When rhombohedral CaRhF6 (space group R-3) is calculated with r2SCAN (remark: without LO-TO splitting), the top zone-centre optical mode is 612 cm-1.
We ran PET-MAD-S 1.6 (machine-learned potential) on cubic SrHfIrAl (space group F-43m) (remark: without LO-TO splitting) and found that its top zone-centre optical mode is 268 cm-1.